Computed values

r2SCAN+rVV10 run on tetragonal NaCd2InTe4 (No. 82) finished: ρ_calc = 5.04 g/cm3, formation energy with respect to competing phases = 37 meV atom⁻¹, cohesive energy per atom = 2.64 eV per atom